AgZnInS3 [#8]
functional: Boltzmann equation in r²SCAN+rVV10
Wigner coherence term as a fraction of the total lattice thermal conductivity at 300 K (r2SCAN, Boltzmann transport): 4.24 %
κL anisotropy (max/min) at 300 K from the r²SCAN phonon BTE: 1.56
lowest principal lattice thermal conductivity at 300 K from the phonon Boltzmann equation with r2SCAN force constants: 1.61 W/(m K)
⟨Γ/ω⟩ (phonon BTE, r2SCAN, 300 K): 2.50 %
orientation-averaged phonon thermal conductivity at 300 K from r²SCAN Boltzmann transport calculations: 2.01 W/(m K)

kutnohorite CaMn(CO3)2
functional: r²SCAN+U
largest atomic magnetic moment: 4.30 Bohr magnetons
saturation magnetization: 0.00 T
ferromagnetic stabilization energy relative to the lowest competing magnetic order: -2 meV per magnetic atom